First-principles data

Pd$_5$MgYSi$_2$ in P4/mmm by r2SCAN -> plasma frequency 3.83 eV, rms Fermi velocity 7.11 ×10⁵ m/s, resistivity times mean free path 24.6 ×10⁻¹⁶ Ω m², lowest plasma frequency 2.96 eV, highest plasma frequency 4.19 eV, resistivity times mean free path along best axis 20.8 ×10⁻¹⁶ Ω m²
YCu8Al4 in I4/mmm by r2SCAN -> plasma frequency 4.74 eV, rms Fermi velocity 5.85 ×10⁵ m/s, resistivity times mean free path 13.6 ×10⁻¹⁶ Ω m², lowest plasma frequency 4.65 eV, highest plasma frequency 4.93 eV, resistivity times mean free path along best axis 12.4 ×10⁻¹⁶ Ω m²
Pd8AgGa2 in C2/m by r2SCAN -> plasma frequency 4.53 eV, rms Fermi velocity 5.05 ×10⁵ m/s, resistivity times mean free path 14.1 ×10⁻¹⁶ Ω m², lowest plasma frequency 3.97 eV, highest plasma frequency 4.91 eV, resistivity times mean free path along best axis 12.8 ×10⁻¹⁶ Ω m²
CuPd$_3$Ti$_2$ in P4mm by r2SCAN -> plasma frequency 3.83 eV, rms Fermi velocity 4.89 ×10⁵ m/s, resistivity times mean free path 17.4 ×10⁻¹⁶ Ω m², lowest plasma frequency 2.65 eV, highest plasma frequency 4.30 eV, resistivity times mean free path along best axis 13.7 ×10⁻¹⁶ Ω m²
Ni$_5$V$_3$ in Cmmm by r2SCAN -> plasma frequency 2.23 eV, rms Fermi velocity 1.64 ×10⁵ m/s, resistivity times mean free path 18.5 ×10⁻¹⁶ Ω m², lowest plasma frequency 1.88 eV, highest plasma frequency 2.41 eV, resistivity times mean free path along best axis 16.4 ×10⁻¹⁶ Ω m²
PtPdCaSr in Amm2 by r2SCAN -> plasma frequency 1.41 eV, rms Fermi velocity 3.12 ×10⁵ m/s, resistivity times mean free path 95.5 ×10⁻¹⁶ Ω m², lowest plasma frequency 1.05 eV, highest plasma frequency 1.89 eV, resistivity times mean free path along best axis 55.9 ×10⁻¹⁶ Ω m²
Cr$_6$ScP$_4$ in P$\bar{6}$m2 by r2SCAN -> plasma frequency 1.47 eV, rms Fermi velocity 1.93 ×10⁵ m/s, resistivity times mean free path 51.0 ×10⁻¹⁶ Ω m², lowest plasma frequency 1.24 eV, highest plasma frequency 1.84 eV, resistivity times mean free path along best axis 39.1 ×10⁻¹⁶ Ω m²
Mo$_{14}$NbSc in Cmmm by r2SCAN -> plasma frequency 5.89 eV, rms Fermi velocity 6.64 ×10⁵ m/s, resistivity times mean free path 10.4 ×10⁻¹⁶ Ω m², lowest plasma frequency 5.64 eV, highest plasma frequency 6.19 eV, resistivity times mean free path along best axis 9.53 ×10⁻¹⁶ Ω m²